DFT results

Q: What does r2SCAN give for BaHSeI (space group P6₃mc, hexagonal)?
A: The V/N is 36 Å^3/atom.

Task: estimate the PET-MAD-S 1.6 (machine-learned potential) result for Ca₆AlSnO₂ (space group Fm-3m, cubic) (ε_biax = +1.5% in the (001) plane).
Answer: V/N 23 Å^3/atom